Simulation summary

[r2SCAN] low-density a-InGaZnO4 (ρ = 5.24 g/cm³), O atom (bonded to 2 In, 1 Ga and 1 Zn at 1.88 to 2.32 Å), defect-free quenched configuration #3 (remark: such values missed their lab check; a learned potential made the glass): quadrupole coupling C_Q of ¹⁷O = -3.14 MHz, field-gradient asymmetry η = 0.70